Computed values

Calculations on LaBi(100)/CsAuCl3(001) with r²SCAN+rVV10 (remark: this method failed a lab check: work of separation) yield an interfacial work of separation of 0.254 J/m^2.

With r²SCAN+rVV10, we obtain for Ta2Ni(110)/TaAs2(10-1), coincidence cell 4 an interfacial work of separation of 3.56 J/m^2, a shortest nearest-neighbour distance across the interface of 2.46 Å and an interfacial contact potential of -1.09 eV.

With r²SCAN+rVV10, we obtain for RhTe(10-11)/SrZnO2(001) (remark: this method failed a lab check: work of separation) an interfacial work of separation of 1.04 J/m^2.

Calculations on P63/mmc Ti2GaN(0001) on R-3m KLuS2(0001) with r²SCAN+rVV10 yield a shortest nearest-neighbour distance across the interface of 3.61 Å and an interface dipole potential step ΔV of 2.98 eV.

With a dielectric-dependent hybrid + spin-orbit coupling, we obtain for the interface of β-Al0.25In0.5Ga1.25O3 with β-In0.25Ga1.75O3 on β-Ga2O3(010) a CBO (β-In0.25Ga1.75O3 − β-Al0.25In0.5Ga1.25O3) of 0.0941 eV, a calculated band gap of β-Al0.25In0.5Ga1.25O3 of 4.58 eV and a calculated band gap of β-In0.25Ga1.75O3 of 4.85 eV.

Calculations on the interface of MgS0.25Se0.625Te0.125 with Hg0.5625Cd0.4375S on InP(001) with HSE06 + spin-orbit coupling yield a CBO (Hg0.5625Cd0.4375S − MgS0.25Se0.625Te0.125) of -1.86 eV, a VBO (MgS0.25Se0.625Te0.125 − Hg0.5625Cd0.4375S) of -0.221 eV, a calculated band gap of MgS0.25Se0.625Te0.125 of 3.12 eV and a calculated band gap of Hg0.5625Cd0.4375S of 1.04 eV.

Calculations on P63/mmc Ti3AlC2(0001) on R-3m Ba2NF(0001) with r²SCAN+rVV10 with HSE06 band edges (remark: this method failed a lab check: a barrier's change between two metals on one substrate) yield an electron barrier height of 0.602 eV and a hole barrier height of 1.24 eV.

With r²SCAN+rVV10 with HSE06 band edges, we obtain for 1L-phosphorene/1L-GaGeTe a CBO (phosphorene − GaGeTe) of -0.0258 eV.

With r²SCAN+rVV10, we obtain for Fm-3m ZrC(100) on P42/mnm RuO2(100) an interfacial work of separation of 1.89 J/m^2, a shortest nearest-neighbour distance across the interface of 1.42 Å and an interfacial contact potential of -1.66 eV.

Calculations on Pd3Sn(100)/PdP2O6(010), coincidence cell 2 with r²SCAN+rVV10 yield a shortest nearest-neighbour distance across the interface of 2.30 Å.

Calculations on the interface of In0.4375Ga0.5625As0.9375Sb0.0625 with In0.4375Al0.375Ga0.1875As on In0.9375Al0.0625P(001) with HSE06 + spin-orbit coupling yield a CBO (In0.4375Al0.375Ga0.1875As − In0.4375Ga0.5625As0.9375Sb0.0625) of 0.374 eV, a VBO (In0.4375Ga0.5625As0.9375Sb0.0625 − In0.4375Al0.375Ga0.1875As) of 0.301 eV, a calculated band gap of In0.4375Ga0.5625As0.9375Sb0.0625 of 0.572 eV and a calculated band gap of In0.4375Al0.375Ga0.1875As of 1.25 eV.

With r²SCAN+rVV10 with HSE06 band edges, we obtain for Fm-3m Mg2Sn(110) on P3221 SiO2(01-11) a VBO (Mg2Sn − SiO2) of 5.38 eV and a CBO (Mg2Sn − SiO2) of -2.45 eV.